Task: estimate the HSE06 result for KIrS2 (space group R3m) (uniaxially strained by +3% along [0001]) (remark: without LO-TO splitting).
Answer: top zone-centre optical mode 347 cm^-1

Task: estimate the r2SCAN result for Zn3STe2 (space group Imm2) (remark: without LO-TO splitting).
Answer: top zone-centre optical mode 298 cm^-1

Q: What does rVV10 give for ScZrBi (space group P4/nmm)?
A: The mean atomic volume is 25 Å³ per atom.

Task: estimate the PET-MAD-S 1.6 (machine-learned potential) result for LaY2Cd (space group P4/mmm).
Answer: lowest zone-center optical phonon frequency (negative if imaginary) 71.76 cm^-1

Q: What does MACE-MPA-0 (machine-learned potential) give for Sc2SbSe (space group P4/mmm)?
A: The lowest zone-center optical phonon frequency (negative if imaginary) is 61.38 cm^-1.

Q: What does AM05 give for YAu2AgGa2 (space group P-3m1)?
A: The mean atomic volume is 18 Å³ per atom.

Task: estimate the HSE06 result for BaMnO2 (space group Cmcm) (lattice fixed to that of BaCuO2).
Answer: DOS within ~0.2 eV of EF 0.141 states/eV per atom, near-EF spin polarization -17.88 % and largest local magnetic moment (spin contribution) 3.517 Bohr magnetons

Task: estimate the SCAN+rVV10 result for ScAuO3 (space group Cmmm).
Answer: heat of formation -2.1 eV atom⁻¹